Formula & Symmetry & Case & Theory & Remark & Result \\
\hline
titanium disilicide (TiSi2) & Cmcm & suspended (001)-oriented film, 0.53 nm in thickness,, 3 monolayers, 300 K, transport along [100] & r²SCAN & not checked against measurements & ballistic conductance per unit width G/W 5.83 G₀/nm; ballistic Landauer conductance per cross-sectional area G/A 0.845 ×10¹⁵ S/m²; specific ballistic conductance (G/A) divided by its bulk value 2.33; σ/σ_bulk (same constant τ) 2.76 \\
HCO adsorbed on Ir(111) precovered with 5.8 CH per nm² & - & 1.03 nm² cell & rev-vdW-DF2 & this method missed its lab check on clean surfaces & formation energy w.r.t. CH4(g) + H2O(g) + H2(g) 1.43 eV; change in adsorption energy relative to the clean surface (positive = weaker binding) 0.29 eV \\
gas-phase abstraction reaction of MoO2F2 with SiH3 to give MoO2F and SiH3F & - & - & ωB97X-D3(BJ) & - & doublet TS entropy relative to isolated reactants (T = 298 K, p = 1 bar) -151.3 J/(mol K); ZPE(TS) − ΣZPE(isolated reactants) for the doublet path 8.2 kJ/mol \\
vapor-phase ligand metathesis of NbF5 with SiH2I2 giving NbF4I and SiH2FI & - & - & ωB97M-V//ωB97X-D3(BJ) & not checked against measurements & activation enthalpy ΔH‡ at 298 K for the singlet pathway from isolated reactants 46.0 kJ/mol \\
AlCl3 adsorbed on Ge(111)-(1×1)-Cl with monolayer Cl termination of the top Ge atoms & - & molecular adsorption, coverage 0.80 nm⁻² & ωB97M-V//r2SCAN+rVV10 & not checked against measurements & adsorption energy with respect to 1/2 Al2Cl6(g) 0.31 eV \\
electron-impact ion-pair formation from gas-phase WH2F4 giving WH2F3⁺ and F⁻ & - & - & ωB97M-V//ωB97X-D3(BJ) & not checked against measurements & thermochemical onset at 0 K 10.12 eV \\
gas-phase reaction CHCF → CHC + F & - & - & ωB97M(2)//PBE0-D3(BJ) & not checked against measurements & ΔH_298K of reaction 548.6 kJ/mol \\
a-In2O3 & - & O atom (bonded to 4 In; 2.61 Å from the defect) at interstitial H (charge -1; as H on metal; nearest metals In at 1.8 Å, In at 2.0 Å, In at 2.2 Å, In at 3.0 Å and In at 3.4 Å) & r²SCAN & not checked against measurements; a learned potential made the glass; usually not the lowest form at this charge; includes a lasting rearrangement of the glass; without the cell's charged background, about 0.2 eV higher per unit of positive charge; with the core hole its sign may differ & O 1s binding energy shift in the initial-state approximation, relative to the O mean in the pristine film -0.34 eV; initial-state chemical shift of the O 1s XPS binding energy from the same atom's defect-free value -0.17 eV \\
amorphous phase of InGaZnO4 (3 K/ps quench) & - & Ga atom (neighbours O at 1.81, 1.82 and 1.86 Å; H at 1.61 Å; nearest metal Zn at 2.98 Å; 1.61 Å from the defect) at an O vacancy holding one H (charge +1; as H on metal; the missing O was bonded to 2 Ga and 1 Zn; nearest metals Ga at 1.7 Å, Zn at 1.8 Å, Ga at 2.1 Å, Zn at 3.6 Å and In at 3.6 Å) & r2SCAN ΔSCF & not checked against measurements; a learned potential made the glass; includes a lasting rearrangement of the glass; without the cell's charged background, about 0.2 eV higher per unit of positive charge & Ga 2p binding energy relative to the average for gallium in the defect-free film -0.07 eV \\
gaseous MoOBr2⁻ & - & doublet, anion of: dibromooxomolybdenum & PBE0-D3(BJ)//ωB97X-D3(BJ) & - & ΔE_elec (quartet − doublet) 0.09 eV \\
clean monoclinic HfO2(001) surface & - & etch step *HfBr2 + HBr(g) → *HfBr2-Br + H (on 1 O) (HBr splitting its H-Br bond; once the site has reacted with 2 HBr), cell area 1.06 nm² & r2SCAN+rVV10 & other bonds change too; the product isn't quite the equation's; the surface is metastable, as it has a lower form & ZPE correction to the reaction energy (separated reactants → product) 0.15 eV \\
bare Cu(111) & - & reaction Ru(tmm)(CO)3 → Ru(tmm)(CO)2* + CO* (Ru(tmm)(CO)3 = tricarbonyl(trimethylenemethane)ruthenium) at a full inhibitor layer of iodoethane (bound by EtI → C2H5* + I*; 2.7 per nm²), less one molecule per cell,, 1.48 nm² cell & optB88-vdW//r2SCAN+rVV10 & not checked against measurements; the inhibitors move aside, over an unknown barrier & apparent activation energy relative to the separated reactants -0.18 eV; barrier height measured from the adsorbed state 0.66 eV; inhibitor-induced shift in transition-state energy (inhibited minus uninhibited surface, each at its best site) -0.14 eV; reaction energy from the separated reactants to the adsorbed products -0.78 eV \\
aqueous [Ni(CH2N5)(H2O)5]⁺ ion & - & octahedral, triplet, ligand bound by 1 ring N; ligand, in any protonation state: 5-aminotetrazolate & B3LYP-D4/C-PCM with no outer waters & - & O–H bond length for the most positively charged H 0.971 Å; vibrational zero-point energy 468.7 kJ/mol; coordination number of Ni 6 \\
t-Hf0.5Zr0.5O2 (space group P42/nmc) co-doped with 3.12% Y and 3.12% Ga on cation sites plus 1.56% compensating V_O per O site & - & zero stress, one Hf15Zr15YGaO63 special quasirandom structure (SQS) & LDA & not checked against measurements & average high-frequency dielectric constant ε∞ 5.32 \\
gas-phase dissociative electron attachment e⁻ + AlMe2(NH2) → AlMe(NH2)⁻ + CH3 & - & - & B2GP-PLYP-D3(BJ)//ωB97X-D3(BJ) & not checked against measurements & thermochemical onset at 0 K 2.65 eV \\
vacuum-separated Hf0.5Zr0.5O2 (111) slab containing 2 cation planes and constructed from the non-centrosymmetric orthorhombic structure (space group Pca2_1) & - & polar c axis, layer-by-layer Hf/Zr ordering, 4 adsorbed H2O per face per 45 Å² surface unit cell & HSE06 on r2SCAN+rVV10 geometries & not checked against measurements & parent-crystal ΔE vs. bulk monoclinic (P21/c) 66.5 meV per cation \\
aluminum nitride (AlN) & - & P dopant on an Al site, charge -1, spin 1/2, about Cs symmetry, nucleus: P with 2 N at 1.77 Å, part of the defect and with the most spin & HSE06 & this charge is never the stable one; the isotropic part lacks core polarization & ³¹P principal hyperfine coupling constant (smallest in magnitude) 252 MHz; ³¹P principal hyperfine coupling constant (intermediate in magnitude) 282 MHz; ³¹P principal hyperfine coupling constant (largest in magnitude) 941 MHz \\
Mg-doped GaN (P63mc, 1.39% of Ga sites substituted, 6.1×10²⁰ cm⁻³) & - & periodically doped with neutral impurities, r2SCAN cell parameters from before doping, excluding SOC & r²SCAN & the same calculation in HSE06 missed its lab check & calculated change in Eg with doping (host-like valence edge to host-like conduction edge) 0.007 eV \\
Hacac adsorbed on Ru(10-11) & - & Hacac: acetylacetone (enol) & optB88-vdW//rev-vdW-DF2 & the same calculation in rev-vdW-DF2 missed its lab check & chemisorption or physisorption energy (negative if bound) -2.08 eV; formation energy w.r.t. CH4(g) + H2O(g) + H2(g) 3.14 eV \\
perovskite (CaTiO3)_8 containing 1 Ca-site La and 1 Ti-site Al & - & single stress-free SQS, space group P1, pseudocubic axes a ≤ b ≤ c, single-domain response at 0 K and constant strain & LDA & the same calculation in r2SCAN+rVV10 missed its lab check; functionals disagree over twofold along one direction; r2SCAN+rVV10 overestimates undoped CaTiO3's permittivity & lowest principal value of the static dielectric constant κ 112; second-largest eigenvalue of the total (electronic + ionic) dielectric tensor 134; highest principal value of the static permittivity tensor 157 \\
tetragonal P42/nmc ZrO2 co-doped with Y on 12.5% of cation sites and F on 6.25% of anion sites & - & zero stress, one Zr28Y4O60F4 special quasirandom structure (SQS) & HSE06 on r2SCAN+rVV10 geometries & not checked against measurements & energy of the highest filled state with respect to the polar Pca2_1 phase's, with the anions as the alignment reference -0.13 eV; conduction band minimum relative to that of the polar Pca21 phase (aligned at the anions) 0.13 eV \\
gas-phase dissociation AlCl(OSiMe3) → AlCl + OSiMe3 & - & - & r2SCAN-D4//ωB97X-D3(BJ) & not checked against measurements & 0 K bond dissociation energy 3.81 eV \\
the intermediate in the aqueous cleavage of the Si-Sn bond of SiH3-SnH3 (a cluster model of SiGeSn) by water & - & 3 further explicit waters, in pure water, direct path with no adduct; at this point: with the bond broken and a new group on the center & ωB97M-V/SMD//B3LYP-D4 & - & intrinsic atomic orbital partial charge on the central silicon atom 1.04 e; q_IAO(leaving Sn) -0.06 e; Wiberg bond index (WBI) for the new Si-O bond 0.72 \\
α-quartz SiO2(0001) surface with 9.7 geminal OH groups per nm² & - & etch step (*O)2SiF2 + H2(g) → (*O)SiHF2 + *OH (H2 breaking the Si-O back bond), in-plane cell area of 1.44 nm² & r2SCAN+rVV10 & - & equilibrium length of the product's new Si-H bond 1.46 Å; equilibrium length of the product's new O-H bond 0.97 Å \\